Crystal, Symmetry, Method, Result
MgNi4In, F-43m, r2SCAN meta-GGA, E_form -0.13 eV/atom
Ca2NiMnCm2O8, "Cm, no. 8", HSE06 hybrid DFT, calculated electronic band gap 2.84 eV